Ga2SiSe [I-42d] (biaxially strained by +1% in the (100) plane) was studied in r2SCAN, where its lattice constant c equals 11.60 Å, its density equals 4.376 g/cm³, its mean distance to the nearest neighbour equals 2.435 Å, its shortest distance from Si to its first shell of neighbours equals 2.391 Å, its longest distance from Si to its first shell of neighbours equals 2.393 Å and its strain normal to the (100) plane equals -0.963 %.